Computed values

WVO$_5$ (space group #31); PBE (remark: doubtful: the result may have an error that comes from the set-up or the analysis); average V-site bond length (first coordination sphere): 1.608 Å
PbVCSn (space group #156); PBE (remark: doubtful); average V-site bond length (first coordination sphere): 1.917 Å
VZrSi$_4$ (space group #3); r2SCAN (remark: doubtful: a label or description may not fit the structure that was computed); average V-site bond length (first coordination sphere): 2.796 Å